Simulation summary

compound; theory; remark; d_TS(Mo-N), breaking bond [Å]; ν‡ (magnitude of the imaginary frequency, fixed slab) [cm⁻¹]; q_Bader(ads) at the TS [e]; ΔZPE‡ (forward) [eV]
surface reaction MoNI(ads) → MoI(ads) + N(ads) on the Mo/N termination of β-Mo2N(001); rev-vdW-DF2; the barrier may be far too high, as the path may not begin at the reactant's lowest pose; 2.55; 123; -1.10; -0.04
reaction Mo(CH3NCH2)(N(CH3)2)* → Mo(N(CH3)2)* + CH3NCH2* on Mo(111); rev-vdW-DF2; -; 2.76; 111; -0.89; 0.01